Computed values

compound & case & theory & remark & result \\
\hline
amorphous Si$_3$N$_4$ with surface densities of 4.3 NH$_2$ and 4.3 NH per nm² & reaction [CH3O3S]* + Hf(NMe2)4 → NMe2* + [CH3O3S]Hf(NMe2)3 (Hf(NMe2)4 = tetrakis(dimethylamido)hafnium) at a full inhibitor layer of methanesulfonic acid (bound by MeSO3H + NH2* → CH3SO3* + NH3; 3.4 per nm²), in-plane cell area 1.16 nm² & rev-vdW-DF2//r²SCAN+rVV10 & not checked against measurements; a higher saddle may lie on the way; an unconfirmed saddle; its edge-sharing tetrahedra may be unusually reactive; one patch of a glass that a learned potential made; the slab has a lower form & ΔE‡ relative to the separated reactants 2.98 eV; ΔE‡ (from the adsorbed state) 3.68 eV \\
clean Ru(0001) & reaction Ru(tmm)(CO)3 → C7H5O3Ru* + H* (by C-H scission; Ru(tmm)(CO)3 = tricarbonyl(trimethylenemethane)ruthenium) at a full inhibitor layer of 2,2,6,6-tetramethyl-3,5-heptanedione (enol) (bound by Hthd → C11H19O2* + ½ H2; 1.9 per nm²), in-plane cell area 1.57 nm² & rev-vdW-DF2//r²SCAN+rVV10 & not checked against measurements; an unconfirmed saddle; the inhibitors move aside, over an unknown barrier; the top may be a constrained point on the way into the layer & ΔE‡ relative to the separated reactants 1.98 eV; ΔE‡ (from the adsorbed state) 2.44 eV; ΔE‡ shift of the TS level by the inhibitor (inhibited − uninhibited, best site on each) 5.01 eV \\
amorphous SiO2 with 4.1 OH per nm² & reaction O-H* + MoCl5 → O-MoCl4* + HCl at a full inhibitor layer of dichlorodimethylsilane (bound by SiMe2Cl2 + H* → SiC2H6Cl* + HCl; 2.8 per nm²), less one molecule per cell,, 1.45 nm² cell & HSE06-D3(BJ)//r²SCAN+rVV10 & not checked against measurements; one patch of a glass that a learned potential made; the slab has a lower form & ΔE‡ relative to the separated reactants 0.16 eV; ΔE‡ (from the adsorbed state) 1.01 eV; ΔE‡ shift of the TS level by the inhibitor (inhibited − uninhibited, best site on each) 0.67 eV; final-state energy with products adsorbed, relative to reactants at infinite separation -0.52 eV; reaction energy to the fully separated products, referenced to the separated reactants -0.31 eV \\
clean W(110) & reaction MoCl5 → MoCl4* + Cl* at a full inhibitor layer of trimethylamine (bound by NMe3 → C3H8N* + ½ H2; 3.4 per nm²), in-plane cell area 1.48 nm² & optB88-vdW//r²SCAN+rVV10 & not checked against measurements & ΔE‡ relative to the separated reactants -3.25 eV; ΔE‡ (from the adsorbed state) 0.25 eV; ΔE‡ shift of the TS level by the inhibitor (inhibited − uninhibited, best site on each) 2.74 eV; final-state energy with products adsorbed, relative to reactants at infinite separation -3.21 eV \\
OH-terminated amorphous HfO$_2$ (6.7 OH nm⁻²) & reaction O-H* + HfCp(NMe2)3 → O-Hf(C5H5)(NMe2)2* + HNMe2 (HfCp(NMe2)3 = (cyclopentadienyl)tris(dimethylamido)hafnium) at a full inhibitor layer of iodoethane (bound by EtI → C2H5* + I*; 1.7 per nm²), less one molecule per cell,, in-plane cell area 1.19 nm² & HSE06-D3(BJ)//r²SCAN+rVV10 & not checked against measurements; one patch of a glass that a learned potential made & ΔE‡ relative to the separated reactants -1.01 eV; ΔE‡ (from the adsorbed state) 0.61 eV; ΔE‡ shift of the TS level by the inhibitor (inhibited − uninhibited, best site on each) 0.73 eV; final-state energy with products adsorbed, relative to reactants at infinite separation -1.56 eV; reaction energy to the fully separated products, referenced to the separated reactants -1.38 eV \\
OH-terminated amorphous Al$_2$O$_3$ (7.2 OH nm⁻²) & reaction [C2H5O]* + MoOCl4 → Cl* + [C2H5O]MoOCl3 at a full inhibitor layer of ethanol (bound by EtOH + OH* → C2H5O* + H2O; 5.4 per nm²), in-plane cell area 1.11 nm² & HSE06-D3(BJ)//r²SCAN+rVV10 & not checked against measurements; from a constrained structure, not a true saddle; one patch of a glass that a learned potential made; the slab has a lower form & ΔE‡ relative to the separated reactants -0.11 eV; ΔE‡ (from the adsorbed state) 0.41 eV \\
clean Cu(111) & reaction [C4H9O3P]H* + RuCp2 → [C4H9O3P]Ru(C5H5)* + CpH (RuCp2 = bis(cyclopentadienyl)ruthenium) at a full inhibitor layer of butylphosphonic acid (bound by BuPO3H2 → PC4H10O3* + ½ H2; 5.4 per nm²), in-plane cell area 1.48 nm² & r²SCAN+rVV10 & not checked against measurements; from a constrained structure, not a true saddle & ΔE‡ relative to the separated reactants 5.84 eV; ΔE‡ (from the adsorbed state) 6.29 eV \\
hydroxylated monoclinic ZrO$_2$($\bar{1}$11) facet bearing 4.5 bridging OH groups per square nanometer & reaction Si(nPr)(OMe)3 → Si(nPr)(OMe)2* + OMe* (Si(nPr)(OMe)3 = trimethoxy(propyl)silane), in-plane cell area 1.33 nm² & rev-vdW-DF2//r²SCAN+rVV10 & r2SCAN+rVV10 missed its lab check on barriers & ΔE‡ relative to the separated reactants -1.21 eV \\